- hexagonal antiperovskite Ba3BiN, (11-20)-oriented surface: r2SCAN+rVV10 surface energy 0.7 J/m2
- Ba2Sr6MnTi7O24 [No. 35], (001)-oriented surface: r2SCAN+U (remark: may be polar) surface energy 1.2 J/m2
- Ag2ZnSiTe4 [No. 82], (102)-oriented surface: r2SCAN+rVV10 surface energy 0.5 J/m2
- Heusler Cu2TiAl, (331)-oriented surface: r²SCAN surface energy 2.1 J/m2
- CuGa5O8 [No. 216], (211)-oriented surface: r2SCAN+U surface energy 1.2 J/m2
- Nd2Rh2Pd4B [No. 123], (113)-oriented surface: r²SCAN surface energy 1.7 J/m2
- Sr2PtGa [Amm2], (001) surface: r²SCAN surface energy 0.4 J/m2
- BaCd4Ge2 [No. 136], (201)-oriented surface: r²SCAN surface energy 0.6 J/m2
- CaHgSi2P4 [No. 82], (121)-oriented surface: r²SCAN surface energy 0.7 J/m2
- Ni3AlO6 [No. 146], (0001)-oriented surface: r²SCAN surface energy 1.3 J/m2
- Sc3AsTe3 [I4132], (100) surface: r²SCAN surface energy 0.4 J/m2
- SrGa4Se7 [No. 31], (100)-oriented surface: r2SCAN+rVV10 surface energy 0.6 J/m2